DFT results

Ba₃Pd₂ScO₉ [P3̄m1] by r2SCAN -> Ba 5d contribution to N(EF) in states per eV per Ba atom 0.080, Pd 4d contribution to N(EF) in states per eV per Pd atom 1.09, Sc 3d contribution to N(EF) in states per eV per Sc atom 0.037, O 2p contribution to N(EF) in states per eV per O atom 0.60
PuRu₃B₂ [P6/mmm] by r2SCAN -> per-atom electron population of the occupied B(2p) states 2.3, occupied B 2p band center relative to the Fermi level -3.84 eV
Li₂AgSn [Fm3̄m] by r2SCAN -> shortest Li–Ag bond length 2.81 Å, shortest Li–Sn bond length 2.81 Å
YNb₂Ru₂ [I4/mmm] by r2SCAN -> mean atomic volume 20.0 Å^3/atom
Nb6RuZn [Pm-3] by r2SCAN -> Nb 4d contribution to N(EF) in states per eV per Nb atom 0.62, Ru 4d contribution to N(EF) in states per eV per Ru atom 0.23, Zn 3d contribution to N(EF) in states per eV per Zn atom 0.028
Ti₂FeRu [Fm3̄m] by r2SCAN -> bulk modulus B 216 GPa
K2Mn3(HPO3)4 [R-3m] by r²SCAN+U -> EFG Vzz (K) 1.20 ×10²¹ V/m², asymmetry parameter of the electric field gradient at K 0.00, absolute value of eQV_zz/h at the potassium nucleus 1.74 MHz, frequency of the uppermost K NQR line 0.872 MHz
K2ZnCl2F2 [I4/mmm] by r2SCAN -> energy above the convex hull 16 meV/atom, cohesive energy 3.48 eV per atom, crystal density 3.06 g/cm3